Simulation summary

## In2SbScSe2Te4, 2D slab
PBEsol results
remark: doubtful
ionization potential: 5.4 eV